DFT (r2SCAN) run on hexagonal KCrAlH6 (space group P-6m2) finished: hole mass (in the ab plane) = 0.39 m_e
r2SCAN+rVV10 run on monoclinic Ta2PdSe2S4 (space group C2/m) finished: states at Fermi level with spin-orbit coupling = 0.05 per eV per atom
DFT (r2SCAN) run on Pd6AuZn3 (space group P21/m) finished: mean Bader basin volume (Pd) = 15.9 Å³, mean Bader basin volume (Au) = 17.8 Å³, mean Bader basin volume (Zn) = 10.9 Å³
DFT (r2SCAN) run on BaLaAgSi3 (space group Fmmm) finished: states at the Fermi level = 0.56 per eV per atom
DFT (r2SCAN) run on Eu5Cr2O12 (space group C2/m) finished: energy of formation = -2.8 eV/atom
DFT (r2SCAN) run on La2NiGaSi2 (space group Imm2) finished: electrons per atom (filled shells, Ga 4s) = 1.0, band centre from the Fermi level (filled shells, Ga 4s) = -6.97 eV, electrons per atom (filled shells, Ga 4p) = 2.2, band centre from the Fermi level (filled shells, Ga 4p) = -3.11 eV, electrons per atom (filled shells, Si 3p) = 3.0, band centre from the Fermi level (filled shells, Si 3p) = -2.49 eV
DFT (r2SCAN) run on W2Ni3Si (space group P63/mmc) finished: states at the Fermi level per eV per atom of its element (W 5d) = 0.79, states at the Fermi level per eV per atom of its element (Ni 3d) = 0.63, states at the Fermi level per eV per atom of its element (Si 3p) = 0.13
DFT (r2SCAN) run on orthorhombic Ca2La3Mg3 (space group Immm) finished: volume = 34 Å³/atom
DFT (r2SCAN) run on Cu2AlS3 (space group Cc) finished: interband ε2 (3 eV) = 0.00, interband ε2 (5 eV) = 7.1
r2SCAN+U run on trigonal KAg2FeV2O8 (space group P-3) finished: electrons per atom (filled shells, K 3p) = 6.0, band centre from the valence band top (filled shells, K 3p) = -11.91 eV, electrons per atom (filled shells, Ag 4d) = 9.8, band centre from the valence band top (filled shells, Ag 4d) = -1.43 eV, electrons per atom (filled shells, Fe 3d) = 5.6, band centre from the valence band top (filled shells, Fe 3d) = -6.18 eV
r2SCAN+rVV10 shifted to the HSE06 gap run on monoclinic MgBr2·2H2O (space group C2/m) finished: onset of direct absorption at 1 per μm = 5.90 eV, calculated onset above band gap = 0.08 eV, onset of direct absorption at 10 per μm = 6.71 eV, direct absorption at 589 nm = 0.00 per μm, efficiency of an ideal solar cell 0.5 μm thick by direct absorption = 0.0 %
hybrid DFT (HSE06) run on monoclinic CsAg5F8 (space group C2/m) finished: sizes of the largest moments within atomic spheres (Ag) = 0.42 μB, sizes of the largest moments within atomic spheres (F) = 0.13 μB
DFT (r2SCAN) run on orthorhombic lithium triniobate (space group Cmcm) finished: energy of formation = -2.8 eV/atom
DFT (r2SCAN) run on Sc3Cu2Ge4 (space group C2/m) finished: mean Bader basin volume (Sc) = 11.6 Å³, mean Bader basin volume (Cu) = 14.2 Å³, mean Bader basin volume (Ge) = 22.5 Å³
DFT (r2SCAN) run on monoclinic La2CoAgGa (space group P2_1/m) finished: electrons per atom (filled shells, La 5d) = 2.2, band centre from the Fermi level (filled shells, La 5d) = -1.83 eV, electrons per atom (filled shells, La 4f) = 0.2, band centre from the Fermi level (filled shells, La 4f) = -1.46 eV, electrons per atom (filled shells, Co 3d) = 7.8, band centre from the Fermi level (filled shells, Co 3d) = -2.10 eV
DFT (r2SCAN) run on orthorhombic Sr3Ag4Sn4 (space group Immm) finished: interband ε2 (0.5 eV) = 46, interband ε2 (0.75 eV) = 30, interband ε2 (1 eV) = 16, interband ε2 (1.25 eV) = 13, interband ε2 (1.5 eV) = 12, interband ε2 (2 eV) = 10
DFT (r2SCAN) run on rhombohedral SrSc2Pd9 (space group R-3m) finished: plasma frequency = 3.16 eV, rms Fermi velocity = 3.02 ×10⁵ m/s, resistivity times mean free path = 16.7 ×10⁻¹⁶ Ω m², lowest plasma frequency = 2.34 eV, highest plasma frequency = 3.50 eV, resistivity times mean free path along best axis = 14.3 ×10⁻¹⁶ Ω m²
DFT (r2SCAN) run on TaNi6Cu (space group P-6m2) finished: colour CIELAB (L*) = 81, colour CIELAB (a*) = 3, colour CIELAB (b*) = 1, colour CIELAB (C*) = 3
DFT (r2SCAN) run on monoclinic SrGaOsO5 (space group C2/c) finished: energy of formation = -2.0 eV/atom
r2SCAN+rVV10 run on monoclinic CaGe3S4 (space group Pm) finished: electron mass (along b) = 0.21 m_e, electron mass (at 7° from a) = 0.24 m_e, electron mass (at 7° from the normal to the ab plane) = 3.8 m_e
r2SCAN+rVV10 run on CuC6O6S2F4·6H2O (space group P-1) finished: magnetisation = 0.032 T
DFT (r2SCAN) run on rhombohedral Ca4Ag2Zn (space group R-3m) finished: mean Bader charge (Ca) = 1.28 e, mean Bader charge (Ag) = -1.91 e, mean Bader charge (Zn) = -1.29 e
DFT (r2SCAN) run on tetragonal LiLa2AgO2Se2 (space group P-4m2) finished: distance to the next valence band = 0.00 eV
r2SCAN+U run on orthorhombic K3MoO4 (space group Pmn2_1) finished: net moment = 0.1 μB/atom
DFT (r2SCAN) run on V2IrGe (space group P21/m) finished: resistivity times mean free path along worst axis = 40.8 ×10⁻¹⁶ Ω m²
r2SCAN + SOC run on rhombohedral RbTl2AsBr6 (space group R-3) finished: valence spin splitting = 0.00 meV, valence spin splitting coefficient α = 0.00 eV Å, conduction spin splitting = 0.00 meV, conduction spin splitting coefficient α = 0.00 eV Å
DFT (r2SCAN) run on monoclinic Hf2Mn4Ga3C3 (space group C2/c) finished: field gradient Vzz (Hf) = -3.54 ×10²¹ V/m², field gradient's asymmetry (Hf) = 0.28, quadrupole coupling size (Hf) = 288 MHz, highest NQR line (Hf) = 61.3 MHz
DFT (r2SCAN) run on monoclinic SrPd7Sn2P2 (space group C2/m) finished: width of hyperbolic range = 0.00 eV, mean interband ε2 from 800 to 2500 nm = 28
DFT (r2SCAN) run on orthorhombic YCuZn3 (space group Cmcm) finished: plasma frequency = 6.13 eV, rms Fermi velocity = 6.90 ×10⁵ m/s, resistivity times mean free path = 9.64 ×10⁻¹⁶ Ω m², lowest plasma frequency = 5.56 eV, highest plasma frequency = 6.48 eV, resistivity times mean free path along best axis = 8.64 ×10⁻¹⁶ Ω m²
r2SCAN+U run on KCe2I6 (space group P-31m) finished: energy above hull = 18 meV/atom, density = 3.99 g/cm³
r2SCAN+rVV10 run on orthorhombic SrCa3Ni (space group Pmn2_1) finished: energy of formation = 0.0 eV/atom
DFT (r2SCAN) run on Ag2BrF2 (space group Immm) finished: states at the Fermi level = 0.49 per eV per atom